Computed values

| Compound | Space group | Theory | Result | measured |
|---|---|---|---|---|
| HgBeTe2 | P-4m2 | r2SCAN+rVV10 | theoretical density 6.87 g/cm3; cohesive energy (E$_{coh}$) 2.67 eV per atom | - |
| Ni$_4$MnRe$_2$As$_4$TeO$_{26}$ | P3, No. 143 | r2SCAN+U+rVV10 | theoretical density 5.96 g/cm3 | - |
| InNbBO$_3$N | P3, No. 143 | r2SCAN | theoretical density 4.03 g/cm3; decomposition energy ΔE$_d$ (compound minus competing phases) 74 meV atom⁻¹; cohesive energy (E$_{coh}$) 6.05 eV per atom | - |
| CoPt$_2$Al$_2$ | I4/mmm, No. 139 | r2SCAN | theoretical density 12.46 g/cm3; decomposition energy ΔE$_d$ (compound minus competing phases) 167 meV atom⁻¹; cohesive energy (E$_{coh}$) 5.37 eV per atom; density of states at the Fermi level 0.32 per eV per atom | - |
| LiIr$_2$Sn$_2$Ge$_2$ | R$\bar{3}$m, No. 166 | r2SCAN | theoretical density 10.65 g/cm3; decomposition energy ΔE$_d$ (compound minus competing phases) 48 meV atom⁻¹; cohesive energy (E$_{coh}$) 4.61 eV per atom; density of states at the Fermi level 0.20 per eV per atom | - |
| Sr$_3$GeO$_4$(O$_2$) | Pbcn, No. 60 | r2SCAN | theoretical density 4.80 g/cm3; decomposition energy ΔE$_d$ (compound minus competing phases) 30 meV atom⁻¹; cohesive energy (E$_{coh}$) 5.15 eV per atom | - |
| Y$_2$GaIrW$_2$O$_{12}$ | Pc, No. 7 | r2SCAN | theoretical density 7.93 g/cm3; decomposition energy ΔE$_d$ (compound minus competing phases) 38 meV atom⁻¹; cohesive energy (E$_{coh}$) 6.34 eV per atom | - |
| OsTe2 | Pa-3 | r2SCAN+rVV10 | theoretical density 11.17 g/cm3; cohesive energy (E$_{coh}$) 4.62 eV per atom; density of states at the Fermi level 0.019 per eV per atom | - |
| KNi$_2$P$_4$ | I4/mmm, No. 139 | PBEsol | theoretical density 3.97 g/cm3; decomposition energy ΔE$_d$ (compound minus competing phases) 34 meV atom⁻¹; density of states at the Fermi level 0.48 per eV per atom | - |
| TiNiPd | P4/nmm | r2SCAN | theoretical density 8.57 g/cm3; decomposition energy ΔE$_d$ (compound minus competing phases) 41 meV atom⁻¹; cohesive energy (E$_{coh}$) 4.99 eV per atom; density of states at the Fermi level 0.77 per eV per atom | - |
| Hf$_3$Os$_2$AuBi | I4/mmm, No. 139 | r2SCAN | theoretical density 15.58 g/cm3; cohesive energy (E$_{coh}$) 6.41 eV per atom; density of states at the Fermi level 0.47 per eV per atom | - |
| Tl$_{11}$CuPa$_4$F$_{32}$ | Cm, No. 8 | PBE0 | theoretical density 6.52 g/cm3; decomposition energy ΔE$_d$ (compound minus competing phases) 19 meV atom⁻¹ | - |
| Ta$_3$Pt$_2$ | I4/mmm, No. 139 | r2SCAN | theoretical density 18.29 g/cm3; decomposition energy ΔE$_d$ (compound minus competing phases) 63 meV atom⁻¹; cohesive energy (E$_{coh}$) 7.58 eV per atom; density of states at the Fermi level 0.68 per eV per atom | - |
| Ca$_2$TaN$_3$ | Cmc2$_1$, No. 36 | r2SCAN | theoretical density 5.18 g/cm3; decomposition energy ΔE$_d$ (compound minus competing phases) -137 meV atom⁻¹; cohesive energy (E$_{coh}$) 5.89 eV per atom | - |
| CuZr4Se4S4 | F-43m | r2SCAN | theoretical density 4.92 g/cm3; decomposition energy ΔE$_d$ (compound minus competing phases) 12 meV atom⁻¹; cohesive energy (E$_{coh}$) 5.29 eV per atom; density of states at the Fermi level 0.27 per eV per atom | - |
| LiMgB$_3$C$_3$ | R$\bar{3}$c, No. 167 | r2SCAN | theoretical density 2.35 g/cm3; decomposition energy ΔE$_d$ (compound minus competing phases) 35 meV atom⁻¹; cohesive energy (E$_{coh}$) 5.86 eV per atom | - |
| KMgAs | P4/nmm | r2SCAN+rVV10 | theoretical density 2.91 g/cm3; decomposition energy ΔE$_d$ (compound minus competing phases) -125 meV atom⁻¹; cohesive energy (E$_{coh}$) 2.79 eV per atom | - |
| TlCu$_7$Al$_6$O$_{14}$ | R$\bar{3}$, No. 148 | r2SCAN | theoretical density 5.80 g/cm3; decomposition energy ΔE$_d$ (compound minus competing phases) 78 meV atom⁻¹; cohesive energy (E$_{coh}$) 5.24 eV per atom | - |
| LuHf$_2$Pt$_3$Sn$_2$Bi | C222$_1$, No. 20 | r2SCAN | theoretical density 12.99 g/cm3; decomposition energy ΔE$_d$ (compound minus competing phases) 19 meV atom⁻¹; cohesive energy (E$_{coh}$) 5.84 eV per atom | - |
| Ir$_3$Si | I4/mcm, No. 140 | BEEF-vdW | theoretical density 17.84 g/cm3; density of states at the Fermi level 0.66 per eV per atom | density 18.52 g/cm³ (SeTl type) |
| CuCdSCl | Pmmn | r2SCAN+rVV10 | theoretical density 4.67 g/cm3; decomposition energy ΔE$_d$ (compound minus competing phases) 106 meV atom⁻¹; cohesive energy (E$_{coh}$) 3.16 eV per atom | - |
| HfFeCo | Imma, No. 74 | r2SCAN | theoretical density 11.54 g/cm3; decomposition energy ΔE$_d$ (compound minus competing phases) 49 meV atom⁻¹; cohesive energy (E$_{coh}$) 5.52 eV per atom; density of states at the Fermi level 0.62 per eV per atom | - |
| HfZnAsN | P4/nmm, No. 129 | r2SCAN | theoretical density 8.60 g/cm3; cohesive energy (E$_{coh}$) 4.81 eV per atom | - |
| SrLaAlTiO$_6$ | F$\bar{4}$3m, No. 216 | r2SCAN | theoretical density 5.81 g/cm3; decomposition energy ΔE$_d$ (compound minus competing phases) 12 meV atom⁻¹; cohesive energy (E$_{coh}$) 6.63 eV per atom | - |